SrTiPb₂O₆ (P4mm, no. 99) by MACE-MPA-0 (machine-learned potential) (remark: doubtful: it relaxed to a cell whose proportions differ from the given one's by over 8%) → softest optical mode frequency at q = 0 (negative if unstable) -48.45 cm⁻¹
Ca₄CdSn₂ (R3̄m, no. 166), at 4 GPa by r2SCAN → relative change in volume ΔV/V0 -9.118 %
W₅Ge₃ (I4/mcm, no. 140), -2% biaxial strain in the (001) plane by MACE-MPA-0 (machine-learned potential) → volume 15 Å3/atom
C5H6N2O4 (P-1), at 6 GPa by r2SCAN+D3(BJ) (remark: doubtful) → average electron effective mass 2.30 m0